{"formula": "GaAl₃BP₅", "sg": "R3m, rhombohedral", "case": "+2% isotropic strain within the (0001) plane", "xc": "r2SCAN", "remark": "doubtful", "relative permittivity εr (electronic contribution, averaged over directions)": 8.564, "isotropically averaged refractive index n(λ → ∞)": 2.926}